DFT results

| Formula | Symmetry | measured | Method | Result |
|---|---|---|---|---|
| V₂GdK₂RbO₈ | P-3m1 | - | r²SCAN+U | ρ 3.86 g/cc; E_compound − E_competing phases 1 meV atom⁻¹ |
| Ta₂TiZnO₈ | P2 | - | DFT (r2SCAN) | ρ 7.57 g/cc; E_compound − E_competing phases 13 meV atom⁻¹; cohesion energy 6.65 eV atom⁻¹ |
| BaCu2GeS4 | P3121 | BaCu2GeS4 (trigonal): density 4.432 g/cm³ (single crystal, calculated from X-ray cell) | DFT (r2SCAN) | ρ 4.46 g/cc; E_compound − E_competing phases -3 meV atom⁻¹; cohesion energy 4.15 eV atom⁻¹ |
| InPdSb | F-43m | - | DFT (r2SCAN) | ρ 8.40 g/cc; E_compound − E_competing phases 34 meV atom⁻¹; cohesion energy 3.42 eV atom⁻¹; total DOS at the Fermi energy 0.32 per eV per atom |
| NbAlO₄ | P-42₁m | - | DFT (r2SCAN) | ρ 4.93 g/cc; E_compound − E_competing phases 53 meV atom⁻¹; cohesion energy 6.60 eV atom⁻¹ |
| InMgCuTe₃ | Cm | - | DFT (r2SCAN) | ρ 5.14 g/cc; E_compound − E_competing phases 25 meV atom⁻¹; cohesion energy 3.04 eV atom⁻¹ |
| CdLi₂O₂ | P-3m1 | - | DFT (r2SCAN) | ρ 5.21 g/cc; cohesion energy 3.67 eV atom⁻¹ |
| Li3Cr2VO6 | C2/m | - | DFT (r2SCAN) | ρ 4.31 g/cc; E_compound − E_competing phases 13 meV atom⁻¹; cohesion energy 5.25 eV atom⁻¹ |
| Ti₄ON₄ | I4/m | - | r²SCAN+rVV10 | ρ 4.87 g/cc; E_compound − E_competing phases 29 meV atom⁻¹; cohesion energy 6.78 eV atom⁻¹; total DOS at the Fermi energy 0.24 per eV per atom |
| Rh₃Y | P6₃/mmc | - | DFT (r2SCAN) | ρ 9.65 g/cc; E_compound − E_competing phases -18 meV atom⁻¹; cohesion energy 5.71 eV atom⁻¹; total DOS at the Fermi energy 0.81 per eV per atom |
| Cd₂RbCl₅ | Cmcm | - | r²SCAN+rVV10 | ρ 3.84 g/cc; E_compound − E_competing phases 31 meV atom⁻¹; cohesion energy 2.90 eV atom⁻¹ |
| BeO | Pm-3n | BeO (P63mc): density 3.03 g/cm³ (293 K), cohesive energy 281 kcal/mol | r²SCAN+rVV10 | ρ 2.49 g/cc; E_compound − E_competing phases 129 meV atom⁻¹; cohesion energy 6.24 eV atom⁻¹ |
| Zr₈Cr₈FeAg₇S₃₂ | Fmm2 | - | DFT (r2SCAN) | ρ 4.33 g/cc; E_compound − E_competing phases 21 meV atom⁻¹; cohesion energy 4.63 eV atom⁻¹; total DOS at the Fermi energy 0.14 per eV per atom |
| KBS₂ | R-3c | - | r²SCAN+rVV10 | ρ 1.98 g/cc; E_compound − E_competing phases -45 meV atom⁻¹; cohesion energy 4.35 eV atom⁻¹ |
| Ti₅₃HoC₂₇N₂₇ | P1 | - | DFT (r2SCAN) | ρ 5.30 g/cc; E_compound − E_competing phases 26 meV atom⁻¹; total DOS at the Fermi energy 0.32 per eV per atom |
| RhCaH₂ | P4/mmm | - | DFT (r2SCAN) | ρ 5.26 g/cc; E_compound − E_competing phases 10 meV atom⁻¹; cohesion energy 3.67 eV atom⁻¹; total DOS at the Fermi energy 0.21 per eV per atom |
| SnBeCu₂Te₄ | I-42m | - | DFT (r2SCAN) | ρ 5.88 g/cc; cohesion energy 3.22 eV atom⁻¹; total DOS at the Fermi energy 0.058 per eV per atom |
| GaGeSe3 | P-31m | - | r²SCAN+rVV10 | ρ 5.30 g/cc; E_compound − E_competing phases 69 meV atom⁻¹; cohesion energy 3.46 eV atom⁻¹ |
| Zn₂₆MgO₂₇ | F-43m | - | hybrid DFT (HSE06) | ρ 5.56 g/cc; E_compound − E_competing phases 15 meV atom⁻¹ |
| Hf₃MgN₄ | R-3m | - | DFT (r2SCAN) | ρ 11.22 g/cc; E_compound − E_competing phases 52 meV atom⁻¹; cohesion energy 6.77 eV atom⁻¹; total DOS at the Fermi energy 0.20 per eV per atom |
| CdHgMg₂S₄ | I-4 | - | r²SCAN+rVV10 | ρ 4.27 g/cc; E_compound − E_competing phases 42 meV atom⁻¹; cohesion energy 3.32 eV atom⁻¹ |
| BaCu2SnSe4 | Ama2 | density 5.501 g/cm³ (orthorhombic, calculated from X-ray cell) | DFT (r2SCAN) | ρ 5.43 g/cc; E_compound − E_competing phases -1 meV atom⁻¹; cohesion energy 3.78 eV atom⁻¹ |
| Sc₂GeO₂ | I4/mmm | - | r²SCAN+rVV10 | ρ 4.13 g/cc; E_compound − E_competing phases 251 meV atom⁻¹; cohesion energy 6.24 eV atom⁻¹; total DOS at the Fermi energy 0.24 per eV per atom |
| Au₂NaSb₂ | C2/m | - | r²SCAN+rVV10 | ρ 8.99 g/cc; cohesion energy 3.10 eV atom⁻¹; total DOS at the Fermi energy 0.21 per eV per atom |
| Sn₇PtAg₁₆Se₁₆S₈ | Pm | - | r²SCAN+rVV10 | ρ 5.83 g/cc; E_compound − E_competing phases 81 meV atom⁻¹; cohesion energy 3.33 eV atom⁻¹ |
| ZnZr₃O | Cmcm | - | DFT (LDA) | ρ 7.35 g/cc; E_compound − E_competing phases -5 meV atom⁻¹; total DOS at the Fermi energy 0.75 per eV per atom |
| α-VAgO₃ | - | VAgO3 (orthorhombic): density 5200 kg/m³ | r²SCAN+U | ρ 4.75 g/cc; E_compound − E_competing phases 7 meV atom⁻¹ |
| theta-Al₂O₃ | - | density 3600 kg/m³ (θ, approximate value); Al2O3 (phase not stated): cohesive energy 3060 kJ/mol (enthalpy of atomization) | DFT (r2SCAN) | ρ 3.62 g/cc; E_compound − E_competing phases 21 meV atom⁻¹; cohesion energy 6.43 eV atom⁻¹ |
| TaNb2Au | Ama2 | - | DFT (r2SCAN) | ρ 13.20 g/cc; E_compound − E_competing phases 29 meV atom⁻¹; cohesion energy 6.17 eV atom⁻¹; total DOS at the Fermi energy 1.42 per eV per atom |
| BiTl₅Te₄ | C2/m | - | DFT (r2SCAN) | ρ 7.87 g/cc; E_compound − E_competing phases 45 meV atom⁻¹; cohesion energy 2.50 eV atom⁻¹ |
| CuGaTeSe | I212121 | - | r²SCAN+rVV10 | ρ 5.84 g/cc; E_compound − E_competing phases 24 meV atom⁻¹; cohesion energy 3.51 eV atom⁻¹ |
| Nb₃SI₃Br₄ | P3m1 | - | rev-vdW-DF2 | ρ 5.51 g/cc; E_compound − E_competing phases 12 meV atom⁻¹ |